HfC (hafnium monocarbide) [Fm-3m], Ru impurity, rich limits from the elemental reference phases or the onset of spontaneous vacancy formation, neglecting secondary compound phases by RPBE on r2SCAN geometries (remark: the same calculation in r2SCAN missed its lab check) → equilibrium activation energy of diffusion by C vacancies, from its most stable site (Hf-rich) 4.22 eV, equilibrium activation energy of diffusion by C vacancies, from its most stable site (C-rich) 7.58 eV